First-principles data

(001) trihafnium tetranitride surface [Cmcm], another cut | DFT (r2SCAN) (remark: may be polar) | γ_surf: 1.90 J/m²
(001) Co₇Ge₈NbTe₈ surface [P1], no spin | DFT (r2SCAN) | γ_surf: 0.63 J/m²
(001) Rb₂KGdI₆ surface [C2] | r2SCAN+rVV10 | γ_surf: 0.13 J/m²
(202̄1) MgRh₆SiAs₃ surface [P6̄m2] | DFT (r2SCAN) | γ_surf: 1.41 J/m²
(001) stannite copper cadmium tin selenide surface | r2SCAN+rVV10 | γ_surf: 0.40 J/m²
(101̄4) Zr₂Zn₃Al surface [R3̄m] | DFT (r2SCAN) | γ_surf: 1.80 J/m²
(201̄) La₃Pd₄In₇ surface [C2/m] | r2SCAN+rVV10 | γ_surf: 1.17 J/m²
(103) Zn₂OS surface [I4̄2d] | r2SCAN+rVV10 | γ_surf: 1.01 J/m²